Simulation summary

We ran HSE06 hybrid DFT on CsCl-type RhAl (biaxial ε_∥ = +1%, (111) plane) and found that its lowest zone-center optical phonon frequency (negative if imaginary) is 267.3 cm⁻¹.